Simulation summary

formula	symmetry	system	theory	result
hafnium zirconate	#4	Re-on-Zr substitution, ordered phase of the alloy	DD-RSH-CAM	full width at half maximum of the emission band at 300 K for hole capture at charge 0 0.76 eV
rhombohedral lanthanum aluminium oxide	-	In-on-Al substitution	HSE06	PL band width W(300 K) for electron capture by the +1 state 0.67 eV